First-principles data

[PBEsol ΔSCF on r2SCAN+rVV10 geometries] hydroxylated (-111) face of monoclinic-phase ZrO2 bearing 4.5 bridging OH groups per square nanometer, surface Zr atom (bonded to 6 O, and to Cl of the adsorbate; 1.6 Å below the adsorbate-free surface's top heavy atom) beside the adsorbed product of the step O-H* + O-HfCl3* → (O)2HfCl2* + HCl (earlier: HfCl4 binds at O-H and loses Cl as HCl), adsorbed at a surface density of 0.75 × 10¹⁴ per cm² (remark: its lab check passed, but had no case like this; its calibration, in a metal, may not carry over; the product may have lower forms; less sure for a transition metal in a compound): binding energy Eb of the zirconium 3d5/2 level with respect to the vacuum level of the surface without adsorbates (calibrated to one measured line) = 185.53 eV